First-principles data

We ran r²SCAN+rVV10 on r²SCAN geometries on (111) cleavage through a layer of substitutional Zn on Rh sites in Rh [Fm-3m] (Γ_Zn = 4.0 nm⁻² (1 per 4 primitive 2D cells), cell charge q = 0, cleaved between atomic planes spaced by 2.19 Å) (remark: not checked against measurements; r2SCAN probably overstates the clean faces' magnetism) and found that its W_sep(with Zn) − W_sep(pure) per Zn atom for rigid cleavage is -0.39 eV, its maximum traction under rigid separation (estimated at the r2SCAN peak-traction opening) is 35.1 GPa and its relative change in cohesive strength vs. the pure crystal (estimated at the r2SCAN peak-stress separation) is -5.4 %.